First-principles data

* amorphous GeS2 network, one CH4 molecule, site of lowest insertion energy in one supercell, nearest atom of the unperturbed glass 2.98 Å from its center, tightest contact H–S 2.77 Å, thermal motion neglected: r2SCAN+rVV10 (remark: a learned potential made the glass) net Bader charge on the molecule -0.03 e, r_max (longest bond in the molecule) 1.094 Å, maximum host-atom displacement 0.60 Å, energy cost of deforming the glass 0.11 eV